First-principles data

tetragonal CaCu6As2 (calcium copper arsenide) in P4/mmm, neutral Cu vacancy (VCu) (14-fold site), supercell of 36 atoms / DFT-r2SCAN / mean outward shift of the defect site's first shell of neighbours: -0.040 Å / largest shift of a host atom: 0.118 Å
trigonal Cd5Zn3S7Se in P3m1, neutral S vacancy (VS) (site 6 of 7), supercell of 48 atoms / DFT-r2SCAN / mean outward shift of the defect site's first shell of neighbours: -0.476 Å / largest shift of a host atom: 0.650 Å
orthorhombic Y4S3O4 in Amm2, neutral Y vacancy (VY) (site 3 of 3), supercell of 33 atoms / DFT-r2SCAN / mean outward shift of the defect site's first shell of neighbours: 0.291 Å / largest shift of a host atom: 0.895 Å
triclinic Na2CaP2O7 in P-1, neutral Na vacancy (VNa) (6-fold site), supercell of 48 atoms / DFT-PBEsol / mean outward shift of the defect site's first shell of neighbours: 0.173 Å / largest shift of a host atom: 0.269 Å
trigonal Mg3Y3IrAgCu in P3, neutral antisite Ag on the Mg sublattice (AgMg), supercell of 27 atoms / DFT-r2SCAN / mean outward shift of the defect site's first shell of neighbours: -0.019 Å / largest shift of a host atom: 0.131 Å
tetragonal Ba2IrAgN (barium iridium silver nitride) in P4/mmm, neutral N vacancy (VN), supercell of 30 atoms / DFT-r2SCAN / mean outward shift of the defect site's first shell of neighbours: -0.017 Å / largest shift of a host atom: 0.072 Å
tetragonal W2B (tungsten boride) in I4/mcm, neutral W vacancy (VW), supercell of 24 atoms / DFT-r2SCAN / mean outward shift of the defect site's first shell of neighbours: -0.036 Å / largest shift of a host atom: 0.111 Å
ScVPd14 in P4/mmm, neutral Pd vacancy (site 1 of 5), 32-atom cell / DFT-r2SCAN / mean outward shift of the defect site's first shell of neighbours: -0.027 Å / largest shift of a host atom: 0.036 Å